r²SCAN+rVV10 gives Ac1 As1 Ba1 Te1 [#160] a shortest Ac–As bond length of 3.15 angstrom, a shortest Ba–As bond length of 3.36 angstrom and a shortest Ac–Te bond length of 3.43 angstrom.
r²SCAN+rVV10 gives the thallium silver platinum chloride TlAg₂PtCl₈ [#2] a shortest Pt–Cl bond length of 2.34 angstrom, a shortest Ag–Cl bond length of 2.52 angstrom and a shortest Tl–Cl bond length of 2.72 angstrom.
r²SCAN+rVV10 predicts that the La-Sn-Bi compound LaSn₂Bi₂ [#63] has a shortest Sn–Bi bond length of 3.26 angstrom, a minimum Sn–Sn interatomic distance of 3.30 angstrom, a minimum Bi–Bi interatomic distance of 3.31 angstrom and a shortest La–Bi bond length of 3.32 angstrom.
r²SCAN+rVV10 predicts that Cs2 S1 Si1 Te2 [#12] has a shortest Si–S bond length of 2.21 angstrom, a shortest Si–Te bond length of 2.45 angstrom and a shortest Cs–Te bond length of 3.72 angstrom.
r2SCAN meta-GGA gives the Sr-Au-In compound Sr₈AuIn₂ [#12] a shortest Sr–Au bond length of 3.32 angstrom and a shortest Sr–In bond length of 3.39 angstrom.
r²SCAN+U gives the radium manganese fluoride RaMnF₆ [#166] a shortest Mn–F bond length of 1.81 angstrom and a shortest Ra–F bond length of 2.86 angstrom.
r2SCAN meta-GGA predicts that the magnesium rhodium platinum boride MgRh₂PtB [#123] has a shortest Pt–B bond length of 2.05 angstrom, a shortest Rh–B bond length of 2.05 angstrom and a shortest Mg–Pt bond length of 2.89 angstrom.
r2SCAN meta-GGA predicts that the Sr-La-Pd compound Sr₃LaPd₄ [#123] has a shortest La–Pd bond length of 3.07 angstrom and a shortest Sr–Pd bond length of 3.20 angstrom.
r2SCAN meta-GGA predicts that the La-Pt-Ga compound LaPt₂Ga [#194] has a shortest Pt–Ga bond length of 2.62 angstrom and a shortest La–Pt bond length of 3.13 angstrom.
r2SCAN meta-GGA predicts that TmFe6Ge6 [Immm] has a shortest Fe–Ge bond length of 2.48 angstrom, a minimum Ge–Ge interatomic distance of 2.52 angstrom and a shortest Tm–Ge bond length of 2.81 angstrom.
r2SCAN meta-GGA predicts that the Sc-Ti-Ru compound Sc₂TiRu₂ [#65] has a shortest Ti–Ru bond length of 2.67 angstrom and a shortest Sc–Ru bond length of 2.73 angstrom.
r2SCAN meta-GGA predicts that the Pd-Ga-Al compound PdGaAl₂ [#11] has a shortest Pd–Al bond length of 2.58 angstrom and a shortest Pd–Ga bond length of 2.61 angstrom.